Computed values

compound  case  functional  remark  result
Al(CH3CH(CH2)CH3)2(Me-amd) adsorbed on Al-terminated RuAl(100)  Me-amd: N,N'-dimethylacetamidinate  detailed balance with unit sticking on r²SCAN+rVV10//rev-vdW-DF2  the same calculation in rev-vdW-DF2 missed its lab check on binding energies  desorption rate constant at 200 °C, log10(k/s⁻¹) 0.9
Al(N(CH3)2)2I adsorbed on Al/Cu-terminated θ-CuAl2(101)  -  detailed balance with unit sticking on rev-vdW-DF2  this method missed its lab check on binding energies  desorption rate constant at 200 °C, log10(k/s⁻¹) -5.8; desorption rate constant at 300 °C, log10(k/s⁻¹) -1.3; desorption rate constant at 400 °C, log10(k/s⁻¹) 1.8
Al(CH3CH(CH2)CH3)Cl2 adsorbed on Al/Cu-terminated η2-CuAl(001) (axes b < c < a)  -  detailed balance with unit sticking on rev-vdW-DF2  this method missed its lab check on binding energies  desorption rate constant at 200 °C, log10(k/s⁻¹) -5.0; desorption rate constant at 300 °C, log10(k/s⁻¹) -1.0; desorption rate constant at 400 °C, log10(k/s⁻¹) 1.8
SiCl3I adsorbed on Si-terminated Mo5Si3(110)  -  detailed balance with unit sticking on optB88-vdW//rev-vdW-DF2  the same calculation in rev-vdW-DF2 missed its lab check on binding energies  desorption rate constant at 200 °C, log10(k/s⁻¹) 9.8; desorption rate constant at 300 °C, log10(k/s⁻¹) 10.9; desorption rate constant at 400 °C, log10(k/s⁻¹) 11.6
AlF$_3$ adsorbate on D0₂₃-type ZrAl$_3$(110), Al termination  -  detailed balance with unit sticking on RPBE//rev-vdW-DF2  the same calculation in rev-vdW-DF2 missed its lab check on binding energies  desorption rate constant at 200 °C, log10(k/s⁻¹) -1.0; desorption rate constant at 300 °C, log10(k/s⁻¹) 2.1; desorption rate constant at 400 °C, log10(k/s⁻¹) 4.2
SiF$_2$ adsorbate on Ir(100)  -  detailed balance with unit sticking on rev-vdW-DF2  this method missed its lab check on binding energies  desorption rate constant at 200 °C, log10(k/s⁻¹) -18.0; desorption rate constant at 300 °C, log10(k/s⁻¹) -11.9; desorption rate constant at 400 °C, log10(k/s⁻¹) -7.7
CH3C(CH3)NH adsorbed on Al-terminated Ni2Al3(10-11)  -  detailed balance with unit sticking on optB88-vdW//rev-vdW-DF2  the same calculation in rev-vdW-DF2 missed its lab check on binding energies  desorption rate constant at 200 °C, log10(k/s⁻¹) -6.2; desorption rate constant at 300 °C, log10(k/s⁻¹) -1.9; desorption rate constant at 400 °C, log10(k/s⁻¹) 1.1
AlHF2 adsorbed on Pt(111)  -  detailed balance with unit sticking on optB88-vdW//rev-vdW-DF2  the same calculation in rev-vdW-DF2 missed its lab check on binding energies  desorption rate constant at 200 °C, log10(k/s⁻¹) 6.0; desorption rate constant at 300 °C, log10(k/s⁻¹) 7.7; desorption rate constant at 400 °C, log10(k/s⁻¹) 8.8